{"compound": "NaCl-type SrTe", "method": "GGA-PBE", "isotropic Poisson ratio (VRH)": 0.240, "longitudinal acoustic velocity (polycrystalline average) [km s⁻¹]": 3.552, "isotropic aggregate V_S [km s⁻¹]": 2.076, "Debye temperature Θ_D from the average sound velocity [K]": 204.0}
{"compound": "TiMoN", "space_group": "I4_1md, no. 109", "system": "same cell size and shape as WMoN", "method": "GGA-PBEsol", "product of resistivity and electron mean free path along the c direction [10⁻¹⁶ Ω m²]": 16.80}